With DFT (LDA), we obtain for substitutional beryllium on the aluminum site (BeAl) (site 2 of 6) in Al₃As₂P in #156 (1 in every 18 substituted) a lattice parameter along the a axis of 3.921 Å, a unit-cell parameter c of 19.23 Å, an avg. dopant–NN distance (4 neighbors) of 2.249 Å and a change in cell volume per atom of -1.590 %. With DFT-PBE, we obtain for Zn3GeO4 in R3m a lattice parameter along the a axis of 3.392 Å, a unit-cell parameter c of 30.82 Å, a volumetric mass density of 5.398 g cm⁻³, a mean distance to the closest neighbouring atom of 2.002 Å and a separation of the closest pair of atoms of 1.983 Å. With DFT-PBE, we obtain for substitutional palladium on the nickel site (Pd_Ni) in Co₂NiSi₃V₃ in #156 (1 in every 4 substituted) a lattice parameter along the a axis of 3.844 Å, a unit-cell parameter c of 9.698 Å, an avg. dopant–NN distance (8 neighbors) of 2.496 Å and a change in cell volume per atom of 1.529 %. Calculations on Ge4STe3 in Cm with DFT-r2SCAN yield a lattice parameter along the a axis of 12.02 Å, a length of lattice vector b of 8.126 Å and a unit-cell parameter c of 4.380 Å. With DFT-r2SCAN, we obtain for SnSi7 in P-43m a lattice parameter along the a axis of 5.577 Å. Calculations on Cd substituting for Au in AuAlS2 in P63/mmc (25% Cd) with DFT-PBE yield a lattice parameter along the a axis of 3.560 Å, a unit-cell parameter c of 14.74 Å, an avg. dopant–NN distance (2 neighbors) of 2.679 Å and a change in cell volume per atom of 1.951 %. Calculations on ScY in #187 with DFT-PBEsol yield a lattice parameter along the a axis of 3.445 Å, a unit-cell parameter c of 5.327 Å, a volumetric mass density of 4.059 g cm⁻³, a mean distance to the closest neighbouring atom of 3.324 Å and a separation of the closest pair of atoms of 3.324 Å. With DFT-PBEsol, we obtain for FeAl (iron monoaluminide) in #166 a lattice parameter along the a axis of 4.025 Å, a unit-cell parameter c of 4.928 Å, a volumetric mass density of 5.966 g cm⁻³, a mean distance to the closest neighbouring atom of 2.464 Å and a mean interatomic distance between iron and its 8 nearest neighbouring atoms of 2.465 Å. When FeAl (Pm-3m) is measured, the density is 5.6 g/cm³. Calculations on Ge₃Si₅W₄ in #6 with DFT-PBEsol yield a lattice parameter along the a axis of 4.594 Å, a length of lattice vector b of 4.590 Å and a unit-cell parameter c of 7.957 Å. Calculations on In₂SSe in #1 with PBE+D3(BJ) yield a lattice parameter along the a axis of 3.961 Å, a length of lattice vector b of 8.508 Å and a unit-cell parameter c of 13.71 Å. Calculations on substitutional aluminum on the germanium site (AlGe) in GeO₄Sn in #31 (1 in every 4 substituted) with DFT-PBE yield a lattice parameter along the a axis of 3.080 Å, a length of lattice vector b of 9.327 Å, a unit-cell parameter c of 4.636 Å, an avg. dopant–NN distance (6 neighbors) of 1.952 Å and a change in cell volume per atom of -0.008 %. With DFT-PBE, we obtain for substitutional gallium on the silicon site (GaSi) in HfNi₂Si₂ in #139 (25% Ga doping, -1.6% biaxial strain in the (001) plane) a lattice parameter along the a axis of 3.692 Å, a unit-cell parameter c of 10.04 Å, an avg. dopant–NN distance (5 neighbors) of 2.342 Å and a change in cell volume per atom of 1.855 %.